First-principles data

## amorphous hydrogenated silicon carbonitride (a-SiCN:H) containing 39 at.% hydrogen (Si36N22C28H54 model), one He atom
transition-state theory on PBE0-D3(BJ) on r2SCAN+rVV10 geometries results
remark: not checked against measurements; the glass is a bond-switching model; uncertain by an order of magnitude or more; a real film may be far more permeable
log10 permeability in mol/(m s Pa) at 25 °C (dilute-gas limit, median of 5 cells): -14.6
log10 permeability in mol/(m s Pa) at 200 °C (dilute-gas limit, median of 5 cells): -14.0
log10 permeability in mol/(m s Pa) at 400 °C (dilute-gas limit, median of 5 cells): -13.6

## isolated neutral Ar–Cr diatomic system, lowest electronic state found, relative to the separate atoms
scalar-relativistic PBE0 results
remark: not checked against measurements
interatomic potential energy U(r) at r = 3 Å: 0.107 eV

## a-In–Ga–Zn–O with cation ratio In:Ga:Zn = 1:1:4, Zn atom (bonded to 5 O; 3.61 Å from the defect) at an O vacancy (charge 0; the missing O was bonded to 1 In, 1 Ga and 1 Zn; nearest metals Ga at 1.4 Å, In at 1.8 Å, Zn at 2.5 Å, In at 3.5 Å and In at 3.5 Å)
HSE06 on r2SCAN geometries results
remark: such values missed their lab check; a learned potential made the glass
nuclear quadrupole coupling constant C_Q of ⁶⁷Zn: 7.0 MHz

## bare Ir(111), Cl atom (bonded to 3 Ir of the surface) of the adsorbed product of the step BCl3 → BCl2* + Cl*, coverage 0.98 per nm²
r2SCAN+rVV10 results
remark: the product may have lower forms
shortest Cl–Ir_surf bond distance: 2.48 Å
Cl-Ir bond length to surface (max): 2.49 Å
vertical distance above the highest heavy atom of the adsorbate-free surface: 1.9 Å

## gaseous ReCl4, name: rhenium tetrachloride
ωB97X-D3(BJ) results
r(Re-Cl) (center to ligand): 2.231 Å
minimum Cl-Re-Cl angle: 93 degrees
max. bond angle Cl-Re-Cl: 118 degrees

## OH- and NH-terminated β-Si3N4(0001) (6.0 OH/nm², 6.0 NH/nm²), reaction O-[C3H9Si]* + Ru(EtCp)2 → O-Ru(EtCp)* + [C3H9Si]EtCp (Ru(EtCp)2 = bis(ethylcyclopentadienyl)ruthenium) at a full inhibitor layer of (dimethylamino)trimethylsilane (bound by SiMe3(NMe2) + H* → SiC3H9* + C2H7N; 2.0 per nm²), 1.50 nm² cell, gas at 10 Pa
transition-state theory on HSE06-D3(BJ)//r2SCAN+rVV10 results
remark: not checked against measurements; from a constrained structure, not a true saddle; the final products' energy is unknown; the slab has a lower form; with estimated vibrations
log10 of net reaction events per site per second at 150 °C, disregarding competing reactions: -59.8
log10 of net reaction events per site per second at 250 °C, disregarding competing reactions: -48.6
log10 of net reaction events per site per second at 350 °C, disregarding competing reactions: -41.0

## amorphous Al2O3 with 7.2 OH/nm², inhibitor layer of butylamine (bound by BuNH2 + OH* → C4H10N* + H2O), 1.11 nm² cell
rev-vdW-DF2//r2SCAN+rVV10 results
remark: r2SCAN+rVV10 missed its lab check on layers' densities and losses; one patch of a glass that a learned potential made; some protons have moved; the full layer is unfavourable at 200 °C and 100 Pa; the slab has a lower form
saturated surface coverage, with filling stopped when sites run out or the energy gain per further molecule is more than 0.5 eV below that of the first: 3.6 molecules per nm²

## TiAlN2 (space group I41/amd, #141), V_Al–O complex, O next to 2 Al and 3 Ti and 1 N, host N displaced off the lattice sites
r²SCAN results
remark: not checked against measurements; a site further from the vacancy may bind it more; the lone vacancy reconstructs, with one Ti atom moved from its own site to a site of Al
E_b of interstitial O to the vacancy (no ZPE, E_b > 0 for attraction): -0.16 eV
E_bind(O_i–vacancy) incl. ZPE (attraction positive): -0.17 eV

## oxidation of the Ge–Ge bond in the germanium cluster model Ge(GeH3)2F–GeH3 by HO2⁻ in aqueous solution, 3 further explicit waters, etchant at 1 mol/L, multistep oxidation
r2SCAN-D4/SMD//B3LYP-D4 results
remark: this method missed its lab check; no saddle was found, so a constrained structure stands in for it; in ωB97M-V/SMD it lies below a neighboring minimum, so is no barrier from that side
Gibbs free energy of the first transition state (Ge-O bond formation) relative to the separated reactants at 25 °C: 17.2 kJ/mol

## Hf(NEt2)4 adsorbed on Si(100)-(2×1), with one OH and one H on each dimer, and every OH on the same side of the row, coverage 0.42 per nm², reacted: HfC16H41N4 (with H from the surface, on O)
HSE06-D3//r2SCAN+rVV10 results
remark: not checked against measurements; other products may be lower
reactive adsorption energy from the gas (negative if exothermic): -2.01 eV

## orthorhombic HfO2 (space group Pbca, antipolar), clamped to the polar phase's (001) plane at -2% biaxial strain, in its own lowest orientation
r²SCAN results
remark: not checked against measurements
pseudocubic lattice parameter, shortest axis: 4.929 Å
b_pc (a_pc ≤ b_pc ≤ c_pc): 5.142 Å
max(a_pc, b_pc, c_pc): 5.235 Å

## VSi2 (space group P6222, #180), unsupported nanowire of diameter 0.65 nm with its axis along [2-1-10], made, 12 atoms per repeat, as V4Si8
RPBE on rescaled r2SCAN geometries results
remark: not checked against measurements; partly reconstructed from the ideal cut
excess energy with respect to bulk at 0 K: 0.912 eV per atom
excess energy per unit nominal surface area at 0 K: 1.85 J/m^2